Computed values

According to HSE06 at r2SCAN's lattice, P on Si's site next to P on Si's site in β-Si3N4 (space group P63/m) (charge -2, C1 symmetry) (remark: further local modes may be missing) has a d<sub>min</sub>(P–N) at the defect of 1.531 Å.